[HSE06] Sn₃WO₆ (R-3): energy of formation = -1.47 eV per atom
[r2SCAN] ScZr₂In (P4/mmm): energy of formation = -0.29 eV per atom